Computed values

formula & case & functional & remark & Ru 3d5/2 core-level binding energy relative to EF (calibrated against one experimental peak) [eV] & ΔEB(Ru 3d5/2) relative to the substrate line [eV] \\
\hline
pristine Ru(0001) & surface Ru atom (bonded to 9 Ru, and to Br of the adsorbate; level with the adsorbate-free surface's top heavy atom; one of 3 alike) beside reacted HBr (split into Br (on Ru) and H (on Ru)), θ = 0.99 nm⁻² & PBEsol ΔSCF on r2SCAN+rVV10 geometries & other products may be lower & 279.71 & -0.29 \\